DFT results

r²SCAN gives tetragonal intermetallic Pd4Ag4Au (space group I4/mmm) a rigidity modulus of 44.3 GPa, a modulus of elasticity in tension of 120 GPa, a lateral contraction ratio ν of 0.36, a calculated density of 12 g/cc, a bulk modulus B of 142 GPa and a universal anisotropy factor A_U of 1.1.
r2SCAN+rVV10 gives the Mössbauer signal from 237Np nuclei in monoclinic sodium neptunium plutonium selenide (Na3Np2PuSe6) (space group C2/m) an isomer shift (IS) at the Np site relative to NpAl2 of 22 mm/s.
r²SCAN gives VRuP (space group P-62m) an average Bader volume per V atom of 9.9 Å³, an average Bader volume per Ru atom of 15.1 Å³ and an average Bader volume per P atom of 14.7 Å³.
r2SCAN+rVV10 shifted to the HSE06 gap predicts that trigonal ordered Cs0.5K0.5Se0.5S0.5 (space group P3m1) has a refractive index in the long-wavelength limit of 1.85, an electronic contribution to the dielectric constant of 3.41, a n at 589 nm of 1.92, a long-wavelength Δn of 0.252, a Δn(589 nm) of 0.284 and a direct absorption onset at α = 1 μm⁻¹ of 2.59 eV.
r²SCAN gives NpPd2Si2 (space group I4/mmm) a Si–Si nearest-neighbor distance of 2.34 angstrom, a Pd–Si nearest-neighbor distance of 2.48 angstrom and a Np–Si nearest-neighbor distance of 3.17 angstrom.
r²SCAN predicts that Pd2Pt2Sn (space group C2/m) has an average Bader volume per Pd atom of 15.1 Å³, an average Bader volume per Pt atom of 17.6 Å³ and an average Bader volume per Sn atom of 14.4 Å³.
r²SCAN gives Ti3Mn2Ga (space group P4/mmm) a zz component of the Mn electric-field-gradient tensor in its principal axis system of 2.44 ×10²¹ V/m², an EFG asymmetry parameter η at the Mn site of 0.00, a Mn quadrupolar coupling constant C_Q (absolute value) of 19.5 MHz, a highest pure quadrupole resonance frequency of manganese of 5.84 MHz, a zz component of the Ga electric-field-gradient tensor in its principal axis system of -3.53 ×10²¹ V/m² and an EFG asymmetry parameter η at the Ga site of 0.00.
r²SCAN predicts that SrNi2Rh (space group Pmmn) has a ρλ product along the least favorable axis of 168 ×10⁻¹⁶ Ω m².
r²SCAN gives PdPtAu (space group P3m1) a Fermi-level density of states of 1.07 per eV per atom.
r2SCAN+U predicts that triclinic zinc nickel oxide (ZnNi9O10) (space group P-1) has a second-order elastic constant C44 of 98.4 GPa, a second-order elastic constant C55 of 106 GPa, a second-order elastic constant C66 of 110 GPa, a second-order elastic constant C14 of -4.0 GPa, a second-order elastic constant C15 of 8.0 GPa and a second-order elastic constant C16 of -12.9 GPa.
r²SCAN predicts that Sr2CuAg2 (space group C2/m) has a bandwidth of hyperbolic dispersion of 0.00 eV and an absorptive part ε_2 of the interband dielectric function averaged from 800 to 2500 nm of 32.
r2SCAN+U+rVV10 gives monoclinic potassium manganese chloride (KMn2Cl6) (space group C2/m) an energy separation to the next valence band of the same spin of 0.10 eV and a ΔE to VB top of opposite spin of 1.09 eV.
r²SCAN gives rhombohedral In3O3N (space group R-3m) an E_f of -1.31 eV/atom.
r2SCAN+U predicts that monoclinic KCrP4O12 (space group C2/m) has a net spin moment of 0.17 μ_B/atom.
r²SCAN predicts that monoclinic intermetallic Y2RhZn3 (space group Cm) has an orbital-resolved DOS at E_F for Y 4d (eV⁻¹ per Y atom) of 0.95, an orbital-resolved DOS at E_F for Rh 4d (eV⁻¹ per Rh atom) of 0.42 and an orbital-resolved DOS at E_F for Zn 3d (eV⁻¹ per Zn atom) of 0.010.
r2SCAN+U gives orthorhombic sodium scandium chromium fluoride (Na2ScCrF8) (space group Cmmm) a Cr atomic magnetic moment μ(Cr) of 2.37 μB.
r²SCAN gives Na2Sr6Rh (space group Fm-3m) a position of the reflectivity dip of 390 nm and a R at the reflectance dip of 37 %.
r2SCAN+U predicts that weberite-type Ag2ZnFeF7 has an energy above hull (E_hull) of 9 meV/atom and a calculated density of 5.31 g/cc.
r2SCAN+U predicts that cubic rubidium cadmium plutonium oxide (Rb4CdPu3O12) (space group Im-3m) has a net spin moment of 0.00 μ_B/atom.
r2SCAN+U predicts that rhombohedral potassium manganese oxide (K3Mn2O8) (space group R-3m) has a ρλ product along the least favorable axis of 201 ×10⁻¹⁶ Ω m² and a spin polarization of the current of 100 %.
r2SCAN+rVV10 predicts that Ba2Sr4Sb3O2 (space group I4/mmm) has a plasma frequency ω_p of 1.71 eV, a root mean square (RMS) electron velocity on the Fermi surface of 2.74 ×10⁵ m/s, an electrical resistivity times electron MFP of 50.5 ×10⁻¹⁶ Ω m², a minimum plasma frequency of 0.64 eV, a plasma frequency along the direction where it is highest of 2.04 eV and a resistivity–mean free path product along the best axis of 35.4 ×10⁻¹⁶ Ω m².
r2SCAN+rVV10 predicts that orthorhombic barium chromium telluride (Ba2CrTe3) (space group Pnma) has a net spin moment of 0.67 μ_B/atom.
HSE predicts that Cs2SiSeS2 (space group C2/m) has a computed minimum direct band gap of 3.83 eV and a computed band gap including spin-orbit coupling of 3.70 eV.
r²SCAN predicts that monoclinic Ag2Hg2Te3O12 (space group P2_1/c) has a second-order elastic constant C46 of 4.5 GPa.